Simulation summary

Q: What does DD-RSH-CAM give for Li at the In position in Al₇InN₈ in No. 8 (ordered alloy)?
A: The nearest-neighbour distance dNN of Li (neighbour: N), charge +4 is 1.85 angstrom, the Li dopant offset from the lattice site at q = +4 is 1.05 angstrom, the nearest-neighbour distance dNN of Li (neighbour: N), charge +1 is 1.88 angstrom, the Li dopant offset from the lattice site at q = +1 is 0.12 angstrom, the nearest-neighbour distance dNN of Li (neighbour: N), charge 0 is 1.86 angstrom and the Li dopant offset from the lattice site at q = 0 is 0.22 angstrom.